cubic SrTiO3 (space group Pm-3m), Zn on Sr's site
functional: r²SCAN
nearest-neighbour Zn–O distance, charge state +2: 1.96 Å
Zn dopant offset from the lattice site at q = +2: 0.78 Å
nearest-neighbour Zn–O distance, charge state 0: 2.06 Å
Zn dopant offset from the lattice site at q = 0: 0.89 Å

corundum (alumina), Zn substituting for Al
functional: DD-RSH-CAM
nearest-neighbour Zn–O distance, charge state +1: 1.87 Å
Zn dopant offset from the lattice site at q = +1: 0.35 Å
nearest-neighbour Zn–O distance, charge state 0: 1.89 Å
Zn dopant offset from the lattice site at q = 0: 0.24 Å
nearest-neighbour Zn–O distance, charge state -1: 1.94 Å
Zn dopant offset from the lattice site at q = -1: 0.17 Å

ferroelectric LiTaO3 (space group R3c), Zn on Li's site
functional: DD-RSH-CAM
nearest-neighbour Zn–O distance, charge state +1: 2.01 Å
Zn dopant offset from the lattice site at q = +1: 0.02 Å
nearest-neighbour Zn–O distance, charge state 0: 1.98 Å
Zn dopant offset from the lattice site at q = 0: 0.06 Å

bixbyite indium oxide (space group Ia-3), Zn in an interstitial position
functional: DD-RSH-CAM
nearest-neighbour Zn–O distance, charge state +2: 2.10 Å

polar orthorhombic zirconia, Zn in an interstitial position
functional: HSE06
remark: this charge state isn't settled
nearest-neighbour Zn–O distance, charge state +2: 1.91 Å
nearest-neighbour Zn–O distance, charge state 0: 1.96 Å
nearest-neighbour Zn–O distance, charge state -1: 1.99 Å
nearest-neighbour Zn–O distance, charge state -2: 1.99 Å

ordered Hf0.5Zr0.5O2 (space group Cmmm), Zn substituting for Hf
functional: DD-RSH-CAM
remark: this charge state isn't settled
nearest-neighbour Zn–O distance, charge state +1: 1.91 Å
Zn dopant offset from the lattice site at q = +1: 0.56 Å
nearest-neighbour Zn–O distance, charge state -1: 2.08 Å
Zn dopant offset from the lattice site at q = -1: 0.14 Å
nearest-neighbour Zn–O distance, charge state -2: 2.13 Å
Zn dopant offset from the lattice site at q = -2: 0.01 Å

disilicon dinitride oxide (space group Cmc21), Zn substituting for Si
functional: HSE06
nearest-neighbour Zn–O distance, charge state +2: 1.79 Å
Zn dopant offset from the lattice site at q = +2: 1.31 Å
nearest-neighbour Zn–O distance, charge state +1: 1.80 Å
Zn dopant offset from the lattice site at q = +1: 0.19 Å
nearest-neighbour Zn–O distance, charge state 0: 1.82 Å
Zn dopant offset from the lattice site at q = 0: 0.19 Å

hexagonal lanthanum oxide, Zn in an interstitial position
functional: HSE06
nearest-neighbour Zn–O distance, charge state +2: 1.96 Å
nearest-neighbour Zn–O distance, charge state -3: 2.08 Å

hexagonal germanium dioxide, Zn in an interstitial position
functional: HSE06
nearest-neighbour Zn–O distance, charge state +2: 1.99 Å
nearest-neighbour Zn–O distance, charge state 0: 1.82 Å

ferroelectric lithium niobate, Zn in an interstitial position
functional: r²SCAN
remark: the guest may have taken a host atom's site
nearest-neighbour Zn–O distance, charge state +2: 1.97 Å

tetragonal perovskite barium titanate, Zn substituting for Ba
functional: r²SCAN
remark: the perfect host is probably unstable at 0 K; this charge state isn't settled
nearest-neighbour Zn–O distance, charge state +4: 1.99 Å
Zn dopant offset from the lattice site at q = +4: 1.09 Å

zircon-type hafnium silicate, Zn in an interstitial position
functional: r²SCAN
nearest-neighbour Zn–O distance, charge state +2: 1.91 Å
nearest-neighbour Zn–O distance, charge state 0: 1.83 Å
nearest-neighbour Zn–O distance, charge state -2: 1.88 Å

fluorite ceria, Zn in an interstitial position
functional: HSE06
nearest-neighbour Zn–O distance, charge state +2: 2.04 Å
nearest-neighbour Zn–O distance, charge state +1: 2.04 Å

anatase titanium dioxide (space group I41/amd), Zn substituting for Ti
functional: r²SCAN
remark: this charge state isn't settled
nearest-neighbour Zn–O distance, charge state +4: 1.88 Å
Zn dopant offset from the lattice site at q = +4: 0.32 Å
nearest-neighbour Zn–O distance, charge state +3: 1.90 Å
Zn dopant offset from the lattice site at q = +3: 0.23 Å
nearest-neighbour Zn–O distance, charge state +1: 1.86 Å
Zn dopant offset from the lattice site at q = +1: 0.57 Å

cubic yttrium oxide, Zn in an interstitial position
functional: HSE06
nearest-neighbour Zn–O distance, charge state +2: 1.91 Å
nearest-neighbour Zn–O distance, charge state 0: 2.14 Å
nearest-neighbour Zn–O distance, charge state -1: 1.98 Å

tetragonal lead titanate, Zn substituting for Ti
functional: HSE06
remark: this charge state isn't settled
nearest-neighbour Zn–O distance, charge state 0: 1.97 Å
Zn dopant offset from the lattice site at q = 0: 0.12 Å
nearest-neighbour Zn–O distance, charge state -2: 1.93 Å
Zn dopant offset from the lattice site at q = -2: 0.17 Å

B-tantalum pentoxide (space group C2/c), Zn in an interstitial position
functional: r²SCAN
remark: this charge state isn't settled
nearest-neighbour Zn–O distance, charge state +1: 1.91 Å

α-gallium oxide (space group R-3c), Zn in an interstitial position
functional: r²SCAN
nearest-neighbour Zn–O distance, charge state +2: 2.04 Å

alpha-tin monoxide, Zn substituting for Sn
functional: DD-RSH-CAM
nearest-neighbour Zn–O distance, charge state 0: 2.01 Å
Zn dopant offset from the lattice site at q = 0: 0.57 Å